Calculated properties

compound; case; method; result
second transition state in the aqueous cleavage of the Si-O bond of SiF3-OSi(OH)3 (a cluster model of SiO2) by water (helped by ethylenediamine); "3 further explicit waters, etchant at 1 mol/L, associative path; at this point: 2 H transfers"; ωB97M-V/SMD//B3LYP-D4; "Si-O Wiberg bond order (bond to the leaving group) 0.70; intrinsic atomic orbital charge on the central Si 2.02 e; intrinsic atomic orbital charge on the leaving O -1.04 e"
first intermediate in the aqueous cleavage of the Si-O bond of SiH3-OSiH3 (a cluster model of hydrogen silsesquioxane) by acid hydrolysis with H3O⁺; "3 further explicit waters, etchant at 1 mol/L, associative path; at this point: adduct"; ωB97M-V/SMD//B3LYP-D4; "Si-O Wiberg bond order (bond to the leaving group) 0.59; intrinsic atomic orbital charge on the central Si 0.97 e; intrinsic atomic orbital charge on the leaving O -0.99 e"
intermediate in the aqueous cleavage of the Si-O bond of Si(OSiH3)(OH)2-OSiH3 (a cluster model of SiO2) by F⁻ with NH4⁺; "3 further explicit waters, etchant at 1 mol/L, its parts already together, associative path; at this point: adduct"; ωB97M-V/SMD//B3LYP-D4; "Si-O Wiberg bond order (bond to the leaving group) 0.52; intrinsic atomic orbital charge on the central Si 1.90 e; intrinsic atomic orbital charge on the leaving O -1.02 e; Si-F Wiberg bond order (new bond) 0.48"
the third transition state in the aqueous cleavage of the Si-O bond of SiF3-OSi(OH)2F (a cluster model of SiO2) by acid hydrolysis with H3O⁺; "3 further explicit waters, etchant at 1 mol/L, associative path; at this point: H transfer"; ωB97M-V/SMD//B3LYP-D4; "Si-O Wiberg bond order (bond to the leaving group) 0.44; intrinsic atomic orbital charge on the central Si 2.04 e; intrinsic atomic orbital charge on the leaving O -0.92 e"
the first transition state in the aqueous cleavage of the Si-O bond of Si(OSiH3)2(CH3)-OSiH3 (a cluster model of a low-k organosilicate) by H3PO4; "3 further explicit waters, etchant at 1 mol/L, associative path; at this point: Si-O forms"; ωB97M-V/SMD//B3LYP-D4; "Si-O Wiberg bond order (bond to the leaving group) 0.58; intrinsic atomic orbital charge on the central Si 1.76 e; intrinsic atomic orbital charge on the leaving O -1.02 e; Si-O Wiberg bond order (forming bond) 0.30"
third transition state in the aqueous cleavage of the Si-O bond of Si(OH)3-OH by HF with HCl; "3 further explicit waters, etchant at 1 mol/L, its parts already together, associative path; at this point: Si-O breaks"; ωB97M-V/SMD//B3LYP-D4; "Si-O Wiberg bond order (bond to the leaving group) 0.24; intrinsic atomic orbital charge on the central Si 1.96 e; intrinsic atomic orbital charge on the leaving O -0.74 e"
intermediate in the aqueous cleavage of the Si-O bond of Si(CH3)3-OSiH3 (a cluster model of a low-k organosilicate) by NH2O⁻; "3 further explicit waters, etchant at 1 mol/L, associative path; at this point: adduct"; ωB97M-V/SMD//B3LYP-D4; "Si-O Wiberg bond order (bond to the leaving group) 0.48; intrinsic atomic orbital charge on the central Si 1.51 e; intrinsic atomic orbital charge on the leaving O -1.05 e"
second transition state in the aqueous cleavage of the Si-O bond of Si(CH2SiH3)(OH)2-OSiH3 (a cluster model of a low-k film or a silane's monolayer) by water; "3 further explicit waters, in pure water, associative path; at this point: Si-O breaks and H transfer"; ωB97M-V/SMD//B3LYP-D4; "Si-O Wiberg bond order (bond to the leaving group) 0.41; intrinsic atomic orbital charge on the central Si 1.77 e; intrinsic atomic orbital charge on the leaving O -0.95 e"